{"formula": "diamond cubic elemental silicon", "case": "substitutional gold impurity next to vanadium in an interstitial position, q = -1, S = 3/2, approximately C_3v symmetry", "xc": "PBEsol on HSE06 geometries", "remark": "sensitive to the k-mesh", "net spin on all the Au atoms [electrons]": 0.00, "net spin on all the Si atoms [electrons]": 1.45, "net spin on all the V atoms [electrons]": 1.56}